Sn₂S₃Se [Cm, no. 8], 2D sheet, N = 2 layers
functional: HSE06@PBE
remark: doubtful
electron affinity: 4.89 eV

Ni9Al2Ge [P-3m1], (0001) surface, 12.2 Å film
functional: r2SCAN meta-GGA
remark: doubtful
work function: 4.84 eV

GaAlNP [Pmm2, no. 25]
functional: PBE+D3(BJ)
density of states within about 0.4 eV of the Fermi level: 0.052 states/eV per atom

wurtzite aluminium nitride(11-20) surface, film thickness 7.8 Å
functional: r2SCAN+D4
electron affinity: 2.49 eV
measured: AlN (wurtzite, P63mc): electron affinity 1.9 eV (298 K)

Mg₉Zn₂CdO₁₂ [C2/m, no. 12]
functional: MACE-MPA-0 (machine-learned potential)
formation energy: -2.44 eV per atom

Si₂CGe(100) surface [Pmn2₁, no. 31], film thickness 8.2 Å
functional: GGA-PBEsol
surface energy: 0.80 J/m²

ZrTiH₄ [C2/m, no. 12], Hf_Zr, on 1 of 4 sublattice sites
functional: GGA-PBEsol
substitution energy: 0.14 eV

In3AlGa2N6 [Cm]
functional: GFN1-xTB (tight binding)
shear modulus (Hill average): 37.77 GPa
Young's modulus (Hill average): 98.69 GPa
highest zone-centre vibration of the computed cell: 494.8 cm⁻¹

CoAg(11-20) surface [P-6m2, no. 187], film thickness 8.1 Å
functional: GGA-PBE
remark: doubtful
density of states within about 0.2 eV of the Fermi level: 1.076 states/eV per atom

FeCoPt₆Ni₄ [I4/mmm, no. 139]
functional: EAM (force field)
shear modulus (Hill average): 57.34 GPa
Young's modulus (Hill average): 158.1 GPa
highest zone-centre vibration of the computed cell: 243.7 cm⁻¹
energy of mixing from CoPt3Ni2 and FePt3Ni2 in the P4/mmm structure: -2.113 meV/atom
Poisson's ratio (Hill average): 0.379
longitudinal speed of sound in a polycrystal: 4.206 km/s

LiAgBi₂O₆ [R3, no. 146]
functional: r2SCAN meta-GGA
density of states within about 0.4 eV of the Fermi level: 0.407 states/eV per atom

Ti₂HfCN₂ [P3m1, no. 156], W_Hf, on 1 of 4 sublattice sites
functional: revTPSS
remark: doubtful: it includes the strain energy of another functional's geometry
substitution energy: 2.68 eV